Calculated properties

With optPBE-vdW, we obtain for Ge substituting for C in CV2 [P-3m1] (1 in 9) (remark: doubtful: it includes the strain energy of another functional's geometry) a substitutional energy of 4.51 eV.